DFT results

Compound  Symmetry  Case  Method  Remark  Result
molybdenum  Im-3m, No. 229  pair of substitutional titanium (replacing molybdenum) and interstitial hydrogen atoms, 108-site supercell, 3.61 Å apart, sharing 1 host neighbour, H beside 4 Mo  r2SCAN meta-GGA  not checked against measurements  E_bind (> 0 attractive, < 0 repulsive) 0.034 eV
low-density amorphous InGaZnO4 (4.75 g/cm³)  -  Ga atom (bonded to 4 O at 1.82 to 1.87 Å), defect-free, quenched sample 2  r2SCAN with semicore states  such values missed their lab check; a learned potential made the glass  ⁷¹Ga quadrupolar coupling constant C_Q 25.4 MHz
gaseous Mo(O)H2  -  name: dihydridooxomolybdenum  r2SCAN-D4//ωB97X-D3(BJ)  not checked against measurements  vertical ionisation energy (VIE) 9.39 eV; adiabatic ionisation potential (AIP) 8.31 eV; vertical first electron affinity 1.21 eV
amorphous In-Zn-O with In:Zn = 2:1  -  O atom (bonded to 4 In; 2.81 Å from the defect) at interstitial H (charge -1; as a hydroxyl; nearest metals In at 2.5 Å, Zn at 2.6 Å, In at 2.7 Å, In at 2.9 Å and In at 2.9 Å)  r2SCAN meta-GGA  not checked against measurements; a learned potential made the glass; it may ionize in a larger cell; metals trap two of the electrons, and in HSE06 such forms are almost never as stable as charge +1; includes a lasting rearrangement of the glass; without the cell's charged background, about 0.2 eV higher per unit of positive charge; with the core hole its sign may differ  initial-state O 1s core-level shift (CLS) from the mean O binding energy in the defect-free film 0.12 eV; initial-state oxygen 1s core-electron binding energy minus that of the same atom without the defect -0.16 eV
hydroxyl-bearing (111) face of In2O3 (bixbyite structure) with 3.4 OH per nm² in bridging sites  -  band of the antisymmetric deformation of CH3 bonded to Si (6 modes per cell) at the reacting site after the step O-H* + SiMe3(NMe2) → O-SiMe3* + HNMe2, 1.8 nm² cell  r2SCAN+rVV10  not checked against measurements; noisy force constants; the product may have lower forms  per-cell infrared absorption intensity for light polarized normal to the surface 7.2 km/mol
perovskite SrTiO3 with 1 Sr replaced by Ba in a supercell of 4 formula units  -  (111) film clamped to the lattice of SrRuO3, space group Pm  r2SCAN+rVV10  not checked against measurements; for one orientation of the dopants  maximum displacement of oxygen atoms from their ideal sites 0.04 Å
clean α-MoO3(010) surface  -  ligand transfer O* + BBr3 → O-BBr2* + Br*, which hands Br to a top Mo atom (originally bonded to 6 O), 1.29 nm² cell  transition-state theory on HSE06-D3(BJ)//r2SCAN+rVV10  not checked against measurements; a higher saddle may lie on the way; the saddle covers only a later part of the step; the slab may be too thin  log10 of the rate of passing over the activation barrier in s⁻¹ per available site, gas reactant at 1 Torr, 150 °C -2.7; log10 of the rate of passing over the activation barrier in s⁻¹ per available site, gas reactant at 1 Torr, 250 °C -2.1; log10 of the rate of passing over the activation barrier in s⁻¹ per available site, gas reactant at 1 Torr, 350 °C -1.7
reaction Hf(N(CH3)2)2(NH)* + H* → Hf(N(CH3)2)(NH)* + HN(CH3)2* on Hf/N-terminated HfN(100)  -  -  rev-vdW-DF2  this method missed its lab check; the program warned about an electronic state; the saddle is only one stage's, and another may be higher; DFT didn't follow the whole path  Ea relative to separately adsorbed reactants 2.43 eV
Si0.5Ge0.5(100) with OH and H coadsorbed at the Si and Ge sites, respectively, of every dimer, on alternate sides of the row  -  surface Si atom (bonded to O, 2 Si and Ge; 1.6 Å below the surface's top heavy atom)  PBEsol ΔSCF on r2SCAN+rVV10 geometries  one random arrangement of the alloy  Si 2p3/2 core-electron binding energy (CEBE) relative to vacuum after calibration to a single measured line 104.54 eV; binding energy offset of the silicon 2p3/2 photoemission peak from the substrate's own peak 0.78 eV
H-Ge(100) surface (2×1, 1 H on each dimer atom)  -  etch step (*Ge)2(*GeH)GeF + H2O(g) → (*Ge)2GeF(OH) + *GeH2 (H2O breaking the Ge-Ge dimer bond), 1.28 nm² cell  r2SCAN+rVV10  its k-points omit Γ, so the gap may be too wide  highest occupied level of the slab relative to the vacuum level before reaction -5.22 eV; pre-reaction lowest unoccupied energy level of the slab with respect to vacuum -3.83 eV
amorphous Ga-Zn-O with Ga:Zn = 1:5  -  Zn atom (with a share of the trapped electrons; neighbours O at 2.07, 2.17 and 2.21 Å; H at 1.74 Å; nearest metal Zn at 2.43 Å; 1.69 Å from the defect) at an O vacancy holding one H (charge -1; as H on metal; the missing O was bonded to 4 Zn; nearest metals Zn at 1.7 Å, Zn at 2.1 Å, Zn at 2.2 Å, Zn at 2.7 Å and Ga at 3.1 Å)  LAK ΔSCF on r2SCAN geometries  not checked against measurements; a learned potential made the glass; it may ionize in a larger cell; metals trap two of the electrons, and in HSE06 such forms are almost never as stable as charge +1; without the cell's charged background, about 0.2 eV higher per unit of positive charge  Zn 2p BE shift vs. mean Zn BE of the defect-free film -0.21 eV
amorphous In-Ga-Zn oxide (In:Ga:Zn = 5:1:3)  -  Zn atom (bonded to 5 O; 3.97 Å from the defect) at an O vacancy (charge +2; the missing O was bonded to 1 Ga and 2 Zn; nearest metals Zn at 2.4 Å, Zn at 2.5 Å, Ga at 2.7 Å, In at 2.9 Å and Ga at 3.4 Å)  r2SCAN meta-GGA  such values missed their lab check; a learned potential made the glass  ⁶⁷Zn NMR quadrupolar coupling parameter C_Q 20.3 MHz; quadrupolar asymmetry parameter ηQ 0.69